First-principles data

Crystal  Symmetry  Case  Theory  Remark  Result
Sc4Zn3Al  R-3m  -  DFT (LDA)  -  density of states within about 0.2 eV of the Fermi level 0.839 states/eV per atom
YScPd2  Fm-3m  -  PET-OMat-S (machine-learned potential)  -  lowest optical phonon at the zone centre (negative if imaginary) 63.92 cm⁻¹
tetragonal Mg2YIr2  No. 139  -  DFT-r2SCAN  -  lowest optical phonon at the zone centre (negative if imaginary) 67.25 cm⁻¹
tetragonal TiWGe  No. 107  -  DFT-PBEsol  -  phonon-limited resistivity at 300 K 42 μΩ cm
tetragonal ScPtNi2  No. 123  under an applied pressure of 10 GPa  DFT-r2SCAN  -  density of states within about 0.2 eV of the Fermi level 0.551 states/eV per atom; mean Fermi velocity 3.196 10⁵ m/s; spin polarisation near the Fermi level -68.90 %; largest spin moment on one atom 0.394 μB
triclinic As4S3O  No. 1  -  rVV10  -  shear modulus (Hill average) 12.14 GPa; Young's modulus (Hill average) 31.31 GPa; highest zone-centre vibration of the computed cell 468.9 cm⁻¹; Poisson's ratio (Hill average) 0.290
rhombohedral CaSc2ZrO6  No. 146  under an applied pressure of 5 GPa  r2SCAN+D3(BJ)  without LO-TO splitting  highest zone-center phonon frequency 693 cm-1
monoclinic CdV2O6 (cadmium metavanadate)  No. 12  -  DFT-HSE06  doubtful: it includes the strain energy of another functional's geometry  formation energy -2.2 eV/atom
Ba3La  Cmmm  on the lattice of Ba3Sr  DFT-HSE06  -  calculated band gap 0.0 eV
rhombohedral B4PAs2Sb  No. 160  -0.5% biaxial strain parallel to (11-20)  DFT-PBEsol  without LO-TO splitting  highest zone-center phonon frequency 790 cm-1
WMoSi2C4  P3m1  -1% uniaxial strain along [0001]  PET-OMat-S (machine-learned potential)  without LO-TO splitting  highest zone-center phonon frequency 804 cm-1
orthorhombic CaAg2GeS4  No. 23  -  PET-OMat-S (machine-learned potential)  without LO-TO splitting  highest zone-center phonon frequency 360 cm-1
trigonal HgZn3S3Te  No. 156  -  DFT-PBEsol  -  elastic constant C44 20.23 GPa; Poisson's ratio (Hill average) 0.334; longitudinal speed of sound in a polycrystal 4.085 km/s; transverse speed of sound in a polycrystal 2.038 km/s; elastic Debye temperature 240.1 K
ZnHgC4N4Se3S  P1  -  DFT-r2SCAN  -  lowest optical phonon at the zone centre (negative if imaginary) 35.54 cm⁻¹
trigonal Rh2In2Sn  No. 164  +3% biaxial strain parallel to (0001)  BLYP  -  density of states within about 0.2 eV of the Fermi level 0.712 states/eV per atom; energy relative to the unstrained cell 14.35 meV/atom; mean in-plane stress, positive in tension 3.606 GPa
InGa2PAs2  I-4m2  -  DFT-PBEsol  -  formation energy -0.3 eV/atom
rhombohedral Ga4Al2BAs7  No. 160  -  DFT-HSE06  -  calculated band gap 0.7 eV
monoclinic CoTlSi  No. 11  -  DFT-PBEsol  -  density of states within about 0.2 eV of the Fermi level 0.570 states/eV per atom; shear modulus (Hill average) 34.12 GPa; Young's modulus (Hill average) 91.89 GPa; Poisson's ratio (Hill average) 0.347; longitudinal speed of sound in a polycrystal 3.824 km/s; transverse speed of sound in a polycrystal 1.852 km/s
cubic Zn2Si  No. 225  +2% (001) biaxial strain, out-of-plane dimension fixed  DFT-r2SCAN  -  density of states within about 0.2 eV of the Fermi level 0.196 states/eV per atom; mean Fermi velocity 10.15 10⁵ m/s; energy relative to the unstrained cell 7.037 meV/atom; mean in-plane stress, positive in tension 3.263 GPa
tetragonal InB4P4Sb  No. 82  -  MS0  -  mean electron effective mass 0.36 m_e
cubic MgTiCuZn  No. 216  -  DFT (LDA)  -  density of states within about 0.2 eV of the Fermi level 0.505 states/eV per atom; mean Fermi velocity 4.422 10⁵ m/s
Na2BaP2  I4/mmm  -  DFT-r2SCAN  -  volume 25 Å³/atom
tetragonal SrZn2GaGe  No. 107  -  HISS  -  calculated band gap 0.0 eV
monoclinic Bi7AsS12  No. 6  -  DSH  -  calculated band gap 1.8 eV